Simulation summary

formula, space group, functional, result
Cu₂O, Imma, DFT-r2SCAN, average Bader charge of Cu 0.57 e; average Bader charge of O -1.14 e
MgRuB, Cmcm, DFT-r2SCAN, average Bader charge of Mg 1.61 e; average Bader charge of Ru -0.93 e; average Bader charge of B -0.68 e